Computed values

formula, symmetry, system, functional, result
PdAuNiIn, Pmmm, -, GGA-PBEsol, ΔEf -0.27 eV per atom
K₂SrGeCl₆, R3, -, DD-r²SCANH, theoretical electronic band gap 6.48 eV
Rb₂NaAsF₆, Fm3̄m, -, r²SCAN+D3(BJ)-ATM, ΔEf -2.72 eV per atom
Be₂SnGeP₄, I4̄, at the lattice parameters of Be₂SnSiP₄, HSE, theoretical electronic band gap 1.61 eV
HfZr₂Cu, P4/mmm, -, PET-OMat-S (machine-learned potential), frequency of the lowest Γ-point optical mode (negative values denote imaginary frequencies) 96.23 cm⁻¹
MgHfPtZn, F4̄3m, (001) in-plane biaxial strain of +1.5%, HSE, volume 17.2 Å^3/atom
InScAl3N5, R3m, on the lattice of InGaAl3N5, GGA-PBEsol, static dielectric constant 10.2
Nb₉Fe₂Ru, C2/m, (001) in-plane biaxial strain of -1%, SevenNet-0 (machine-learned potential), volume 16.8 Å^3/atom
Li₂CdI₄, C2/m, -, HSE, calculated density 4.322 g/cm3; average nearest-neighbor distance 2.780 Å; cell parameter a 14.56 Å; b-axis length 4.418 Å; c-axis lattice parameter 7.756 Å; angle β between the conventional lattice vectors a and c 102.6 deg
Li₂AuCoO₄, Pm, -, HSE, maximum spin magnetic moment on a single atom 1.769 μB
NbZrTa2Ge2, I4mm, -, r²SCAN, theoretical electronic band gap 0.00 eV
In2O3, P63/mmc, at 6 GPa, LDA, frequency of the lowest Γ-point optical mode (negative values denote imaginary frequencies) 62.27 cm⁻¹